Calculated properties

SnCoCuSe₄ in Imma by PET-OMat-S (machine-learned potential) (remark: without LO-TO splitting) → top zone-centre optical mode 260 cm⁻¹
Ga₂ZnBa in Cmcm by MACE-MPA-0 (machine-learned potential) (remark: without LO-TO splitting) → top zone-centre optical mode 186 cm⁻¹
GaPt₂Hg₂ in C2/c by PET-OMat-S (machine-learned potential) (remark: without LO-TO splitting) → top zone-centre optical mode 281 cm⁻¹
Pb₂BaTe₂Se in Immm by LDA (remark: without LO-TO splitting) → top zone-centre optical mode 137 cm⁻¹
AlCo₄U in F4̄3m by MACE-MPA-0 (machine-learned potential) (remark: without LO-TO splitting) → top zone-centre optical mode 317 cm⁻¹
LaTlSeTe in R3m by PET-OMat-S (machine-learned potential) (remark: without LO-TO splitting) → top zone-centre optical mode 137 cm⁻¹
V₂CS in P6₃/mmc by HSE12s (remark: without LO-TO splitting) → top zone-centre optical mode 692 cm⁻¹
rock-salt SnAs in Fm-3m by LDA (remark: without LO-TO splitting) → top zone-centre optical mode 97 cm⁻¹
GaRhGd in C2/m by PET-OMat-S (machine-learned potential) (remark: without LO-TO splitting) → top zone-centre optical mode 246 cm⁻¹
ZrBi₂BaO₆ in R3 by MACE-MPA-0+D3(BJ) (machine-learned potential) (remark: without LO-TO splitting) → top zone-centre optical mode 569 cm⁻¹
IrGe in F-43m by vdW-DF2 (remark: without LO-TO splitting) → top zone-centre optical mode 229 cm⁻¹
ZnCuCaGe₂ in I4̄m2 by PBEsol (remark: without LO-TO splitting) → top zone-centre optical mode 257 cm⁻¹